Simulation summary

regular gallium-oxygen bond near the interface of amorphous Al2O3 on amorphous In3GaZn2O8, 0.4 Å into the amorphous Al2O3 from interface 1, total charge 0, reaction: Ga-O + H2O → Ga-OH + H-O; HISS (remark: one path at one site in one model; the end is hardly a minimum; the products have a lower arrangement; not checked against measurements); energy of the final state relative to the neutral site alone and H2O in the gas 0.70 eV
a regular Si-O bond near the interface of SiO2 on the polar faces of GaN, 1.3 Å into the amorphous SiO2 from interface 1, the Ga face, (0001), of GaN against SiO2, total charge 0, reaction: Si-O + H2O → Si-OH + H-O; r²SCAN (remark: one path at one site in one model; an end point may not be fully relaxed; the products have a lower arrangement; not checked against measurements); energy of the final state relative to the neutral site alone and H2O in the gas -1.24 eV
regular Si-O bond near the interface of SiO2 on Si0.75Ge0.25(001) strained to Si, 0.6 Å into the Si0.75Ge0.25 from interface 1, total charge 0, reaction: Si-O + H2O → Si-OH + H-O; r²SCAN (remark: one path at one site in one model; the products have a lower arrangement; not checked against measurements); energy of the final state relative to the neutral site alone and H2O in the gas 1.36 eV